First-principles data

With HSE, we obtain for a freestanding sheet of CrAlSe<sub>3</sub> (P2<sub>1</sub>/m, no. 11) (2 layers thick) an electron band mass of 0.92 mₑ. Calculations on a freestanding sheet of In<sub>2</sub>SSe<sub>2</sub> (C2/m, no. 12) (2 layers thick) with HISS yield an electron band mass of 0.19 mₑ.